r2SCAN predicts that PaCsN2 (No. 122) has an energy of formation of -1.06 eV/atom.

r2SCAN predicts that ThLuCaB3N6 (No. 2) has a net moment of 0.00 μB/atom.

r²SCAN+rVV10 with HSE06 band edges predicts that Fm-3m CeO2(110) on Pm-3m SrTiO3(110) has a valence offset (film less substrate) of -0.0102 eV and a conduction offset (film less substrate) of 0.132 eV.

r²SCAN+rVV10 with HSE06 band edges gives HgCdTe2(100) (P-4m2) [zincblende (110)] with a sodium chloride (100) (Fm-3m) overlayer a valence offset (film less substrate) of -2.24 eV and a conduction offset (film less substrate) of 4.01 eV.

r²SCAN+rVV10 predicts that Fm-3m ScSe(100) on Fm-3m LiCl(100), fit 2 has a shortest distance across of 2.60 Å and an interface dipole of 0.865 eV.

HSE06 gives ordered In0.25Al0.75N (No. 121) a theoretical band gap of 3.80 eV.

r²SCAN+rVV10 gives TmMg(110) (Pm-3m) on top of zinc fluoride (110) (P4_2/mnm) (remark: this method failed a lab check: work of separation) a work of separation of 3.00 J/m².

r²SCAN+rVV10 predicts that lanthanum monosulfide (100) (Fm-3m) on top of NbIr3(110) (Pm-3m), fit 2 has a work of separation of 2.80 J/m², a shortest distance across of 2.47 Å and a contact potential of -2.61 eV.

r²SCAN+rVV10 gives Fm-3m Rh(100) on Fm-3m CaS(100) a shortest distance across of 2.43 Å and an interface dipole of 1.94 eV.

r²SCAN+rVV10 gives Fm-3m NaF(100) on Pm-3m SrZrO3(100) a work of separation of 0.749 J/m², a shortest distance across of 2.25 Å and an interface dipole of -0.751 eV.

r²SCAN+rVV10 predicts that Ba3SnO(100) (Pm-3m) on top of vanadium(100) (Im-3m) has a work of separation of 1.68 J/m², a shortest distance across of 2.73 Å and a contact potential of -0.820 eV.

r²SCAN+rVV10 with HSE06 band edges gives magnesium tungstate (010) covered by molybdenum(110) an electron barrier of 0.514 eV.

r²SCAN+rVV10 with HSE06 band edges gives cesium tellurium chloride (100) (Fm-3m) with a cesium zirconium chloride (100) (Fm-3m) overlayer, fit 3 a valence offset (film less substrate) of -1.17 eV and a conduction offset (film less substrate) of 0.568 eV.

r²SCAN+rVV10 with HSE06 band edges predicts that InGaN2(010) (Pmc2_1) [wurtzite (10-10)] with an aluminum nitride (11-20) (P6_3mc) overlayer has a valence offset (film less substrate) of -0.759 eV and a conduction offset (film less substrate) of 3.29 eV.

a dielectric-dependent hybrid + SOC predicts that a β-Ga2O3/β-Al0.75Ga1.25O3 heterostructure, coherently strained to (010)-oriented β-AlGaO3 has an electron barrier from the first layer into the second of 0.820 eV, a theoretical first layer's gap of 5.23 eV and a theoretical second layer's gap of 6.04 eV.

a dielectric-dependent hybrid + SOC gives a K0.5Ag0.5NbO3/sodium antimonate heterostructure, coherently strained to (001)-oriented NdGaO3 a hole barrier from the first layer into the second of 1.48 eV, a theoretical first layer's gap of 2.43 eV and a theoretical second layer's gap of 3.60 eV.

r²SCAN+rVV10 gives Pm-3m TiRe(110) on P42/nmc ZrO2(100) a shortest distance across of 2.06 Å and an interface dipole of 2.06 eV.

r²SCAN+rVV10 with HSE06 band edges gives barium sulfide (100) (Fm-3m) with a rubidium fluoride (100) (Fm-3m) overlayer a valence offset (film less substrate) of -4.01 eV and a conduction offset (film less substrate) of 0.668 eV.

r²SCAN+rVV10 gives vanadium nitride (100) (Fm-3m) on top of Fe3Al2Si4(001) (Cmcm) a work of separation of 2.30 J/m², a shortest distance across of 1.87 Å and a contact potential of -0.247 eV.

r²SCAN+rVV10 predicts that BiAlO3(11-20) (R3c) on top of bismuth ferrite (11-20) (R3c) has a work of separation of 2.49 J/m², a shortest distance across of 1.86 Å and an interface dipole of -0.475 eV.

r²SCAN+rVV10 gives P63mc ZnO(11-20) on Fd-3m Si(110), fit 4 a work of separation of 2.31 J/m², a shortest distance across of 1.68 Å and an interface dipole of -0.646 eV.

r²SCAN+rVV10 gives Cmcm CaSO4(100) on P3121 BiPO4(10-10) a shortest distance across of 2.28 Å.

r²SCAN+rVV10 predicts that P42/mnm RuO2(110) on Fm-3m NaCl(100) has a shortest distance across of 2.34 Å and an interface dipole of 1.01 eV.

r²SCAN+rVV10 with HSE06 band edges predicts that zirconia(110) (Fm-3m) with a potassium fluoride (100) (Fm-3m) overlayer, fit 2 has a valence offset (film less substrate) of -3.02 eV and a conduction offset (film less substrate) of 0.387 eV.